Calculated properties

r2SCAN meta-GGA predicts that an ordered substitutional alloy with Pd occupying 1/16 of the Mo sites in Mo [Im3̄m] (Mo₁₅Pd (Pm-3m), neutral cell, [100] uniaxial tension with lateral and shear stresses relaxed) has a volume change (at 1% tensile strain) of 0.4 %, a volume change (at 2.5% tensile strain) of 1.0 %, a volume change (at 5% tensile strain) of 2.0 %, a volume change (at 7.5% tensile strain) of 3.0 %, a volume change (at 10% tensile strain) of 3.7 % and a volume change (at 11.2% tensile strain) of 4.0 %. r2SCAN meta-GGA predicts that an ordered substitutional alloy with S occupying 1/16 of the Ru sites in Ru [P6₃/mmc] (neutral Ru15S cell of symmetry Pm, in tension along [0001], other stresses relaxed) (remark: the cell distorts with no load, and only one orientation of that was followed) has a volume change (at 10% tensile strain) of 5.3 % and a volume change (at 12.5% tensile strain) of 5.5 %. r2SCAN meta-GGA predicts that NiAl [Pm-3m] (under a constant hydrostatic tension of 2 GPa, in shear on (110) along [001], other stresses relaxed, stress and strain counted from the hydrostatic state) has a volume change (at 1.4% shear strain) of 0.0 %, a volume change (at 3.5% shear strain) of 0.1 %, a volume change (at 7% shear strain) of 0.4 %, a volume change (at 10.5% shear strain) of 0.9 %, a volume change (at 14% shear strain) of 1.6 % and a volume change (at 17.5% shear strain) of 2.4 %. r2SCAN meta-GGA predicts that an ordered substitutional alloy with Li occupying 1/16 of the W sites in W [Im3̄m] (W₁₅Li (Pm-3m), neutral cell, [100] uniaxial tension with lateral and shear stresses relaxed) has a volume change (at 15% tensile strain) of 4.9 % and a volume change (at 17.5% tensile strain) of 5.0 %. r2SCAN meta-GGA predicts that cubic InAs [F4̄3m] (isotropic in-plane tensile strain, (100) orientation, out-of-plane lattice spacing optimized) has a volume change (at 0.8% biaxial strain) of 0.7 %, a volume change (at 2% biaxial strain) of 1.7 %, a volume change (at 4% biaxial strain) of 3.2 %, a volume change (at 6% biaxial strain) of 4.5 %, a volume change (at 8% biaxial strain) of 5.6 % and a volume change (at 10% biaxial strain) of 6.4 %. r2SCAN meta-GGA predicts that BP [F-43m] (in shear on (111) along [1-10], other stresses relaxed) has a volume change (at 1.4% shear strain) of 0.0 %, a volume change (at 3.5% shear strain) of 0.0 %, a volume change (at 7% shear strain) of 0.0 %, a volume change (at 10.5% shear strain) of 0.1 %, a volume change (at 14% shear strain) of 0.1 % and a volume change (at 17.5% shear strain) of 0.0 %. r²SCAN+rVV10 predicts that hexagonal WS₂ [P6₃/mmc] (polytype 2H, tensile axis [21̄1̄0], other σij = 0) (remark: the structure may change to another form before the highest stress) has a volume change (at 17.2% tensile strain) of 5.5 %, a volume change (at 17.5% tensile strain) of 5.0 %, a volume change (at 17.8% tensile strain) of 5.4 %, a volume change (at 18.1% tensile strain) of 5.5 %, a volume change (at 18.8% tensile strain) of 5.7 % and a volume change (at 19.4% tensile strain) of 5.7 %. r2SCAN meta-GGA gives hexagonal NbSi₂ [P6₂22] (C40 phase, pure shear stress on the (112̄0) plane in the [0001] direction) a volume change (at 1.4% shear strain) of 0.0 %, a volume change (at 3.5% shear strain) of 0.0 %, a volume change (at 7% shear strain) of 0.1 %, a volume change (at 10.5% shear strain) of 0.4 %, a volume change (at 14% shear strain) of 0.7 % and a volume change (at 17.5% shear strain) of 1.2 %.